First-principles data

Compound	Symmetry	Theory	Result
α-GaGeTe	-	G0W0@HSE06 with spin-orbit coupling	signed inversion gap at the G0W0 level (negative when bands are inverted) 1.07 eV; G₀W₀ margin of the topological class 1.07 eV
Hg3BeSe4	I-42m	G0W0@HSE06 with spin-orbit coupling	signed inversion gap at the G0W0 level (negative when bands are inverted) 1.01 eV; G₀W₀ margin of the topological class 1.01 eV
Pb3SnTe4	P4/mmm	G0W0@HSE06 with spin-orbit coupling	signed inversion gap at the G0W0 level (negative when bands are inverted) -0.01 eV; G₀W₀ margin of the topological class 0.01 eV; persistent inversion energy in the single-shot GW approximation 0.00 eV
trigonal Bi2Ge2Te5	-	G0W0@HSE06 with spin-orbit coupling	signed inversion gap at the G0W0 level (negative when bands are inverted) -0.01 eV; G₀W₀ margin of the topological class 0.01 eV
chalcopyrite ZnGeAs2	I-42d	G0W0@HSE06 with spin-orbit coupling	signed inversion gap at the G0W0 level (negative when bands are inverted) 1.15 eV; G₀W₀ margin of the topological class 1.15 eV
Sn2Sb2Se5	P-3m1	G0W0@HSE06 with spin-orbit coupling	signed inversion gap at the G0W0 level (negative when bands are inverted) 0.27 eV; G₀W₀ margin of the topological class 0.27 eV; persistent inversion energy in the single-shot GW approximation 0.27 eV
Sb4Te2S	R-3m	G0W0@HSE06 with spin-orbit coupling	signed inversion gap at the G0W0 level (negative when bands are inverted) -1.04 eV; G₀W₀ margin of the topological class 0.96 eV
Sn2Sb2Te5	C2/m	G0W0@HSE06 with spin-orbit coupling	signed inversion gap at the G0W0 level (negative when bands are inverted) 0.00 eV; G₀W₀ margin of the topological class 0.00 eV
zinc-blende HgSe	F-43m	G0W0@HSE06 with spin-orbit coupling	signed inversion gap at the G0W0 level (negative when bands are inverted) -0.32 eV; G₀W₀ margin of the topological class 0.32 eV
chalcopyrite ZnSnAs2	-	G0W0@HSE06 with spin-orbit coupling	signed inversion gap at the G0W0 level (negative when bands are inverted) 0.78 eV; G₀W₀ margin of the topological class 0.78 eV
InSb2Se3	P-3m1	G0W0@HSE06 with spin-orbit coupling	signed inversion gap at the G0W0 level (negative when bands are inverted) -0.12 eV; G₀W₀ margin of the topological class 0.12 eV; persistent inversion energy in the single-shot GW approximation 0.00 eV
rock-salt LaSb	-	G0W0@HSE06 with spin-orbit coupling	signed inversion gap at the G0W0 level (negative when bands are inverted) 0.09 eV; G₀W₀ margin of the topological class 0.09 eV; persistent inversion energy in the single-shot GW approximation 0.09 eV